At the LAK + Boltzmann transport level, bcc W(100) with one adsorbed Cl atom per cell (161 Å² surface cell) (remark: the same calculation in r2SCAN missed its lab check; the bare face reconstructs in this cell) shows a diffuse scattering fraction 1 - p (0 for specular scattering) of 0.484, a surface-scattering contribution to the resistivity–thickness product per surface, thick-film limit of 11.10 μΩ cm nm, a diffuse-scattering cross-section of a single defect of 19.7 Å² and a Δ(ρt) relative to the clean surface, per defect per nm² of 4.51 μΩ cm nm.